crystal	symmetry	theory	result
LiLa2Al	Fm-3m	r²SCAN	density 4.55 g/cc; formation energy with respect to competing phases 28 meV/atom; cohesive energy (E_coh) 3.48 eV per atom; total DOS at the Fermi energy 0.83 per eV per atom
inverse trirutile Cr₂MoO₆	-	r²SCAN	formation energy from the elements -2.27 eV per atom